Q: What does r2SCAN+rVV10 give for LaAg4Cd8 (I4/mmm, No. 139)?
A: The cell volume per atom is 21 Å3/atom.

Task: estimate the r2SCAN+rVV10 result for Cd3TeS2 (Fdd2, No. 43).
Answer: cell volume per atom 28 Å3/atom

Q: What does DFT-HSE06 give for TiSn2O6 (P-421m, No. 113)?
A: The cell volume per atom is 11 Å3/atom.

Q: What does DFT-r2SCAN give for Na2ZnO2 (P21/c, No. 14)?
A: The cell volume per atom is 13 Å3/atom.